Crystal; Symmetry; Functional; Formation energy from the elements [eV/atom]
C₂₀H₃₀F₆FeP; C2/m, no. 12; r²SCAN+rVV10; -0.5
Sr₄Mn₃O₁₀; Cmce, no. 64; r²SCAN+U; -2.6
ZrPdCuAl; P-6m2, no. 187; DFT (r2SCAN); -0.6
KLiCrCl6; C2; r²SCAN+U+rVV10; -1.5
Sc₄Ni₃Rh; Pmmm, no. 47; DFT (r2SCAN); -0.6
C₁₃H₁₅ClN₂O₄; P-1, no. 2; r²SCAN+rVV10; -0.2
La₃Tl₂Sn₅; Cmmm, no. 65; DFT (r2SCAN); -0.6
Mn₂CrF₆; P4₂/mnm, no. 136; r²SCAN+U; -2.8